[DFT (r2SCAN)] trigonal AlAuNiHf (P-3m1, no. 164), neutral V_Au, 32-atom cell, from the pure elements: E_form = 1.78 eV
[DFT (r2SCAN)] Cd4ZnS4Te (Cm), neutral S vacancy (site 4 of 4), 30-atom cell, from the pure elements: E_form = 3.40 eV
[PET-OMat-S (machine-learned potential)] monoclinic AlGaMg3N4 (Cc, no. 9), neutral V_Mg (site 3 of 3), 36-atom cell, from the pure elements: E_form = 3.38 eV
[optB86b-vdW] Ge7Si9 (Cm), neutral Si vacancy (site 4 of 9), 48-atom cell, Ge-rich (remark: doubtful: it includes the strain energy of another functional's geometry): E_form = 3.17 eV
[hybrid DFT (HSE06)] triclinic InNaSb (P1, no. 1), neutral Na_i, 36-atom cell, from the pure elements (remark: doubtful: it includes the strain energy of another functional's geometry): E_form = -0.18 eV
[N12] tetragonal Ni3RuY4 (P4/mmm, no. 123), neutral V_Ni (site 1 of 2), 32-atom cell, from the pure elements (remark: doubtful: it includes the strain energy of another functional's geometry): E_form = 1.08 eV
[SevenNet-0 (machine-learned potential)] tetragonal AlCu2Y3 (P4/mmm, no. 123), neutral V_Y (14-fold site), 24-atom cell, from the pure elements: E_form = 1.69 eV
[SevenNet-0+D3(BJ) (machine-learned potential)] WMo2SnS8 (P-6m2), neutral S vacancy (site 1 of 4), 48-atom cell, from the pure elements: E_form = 3.71 eV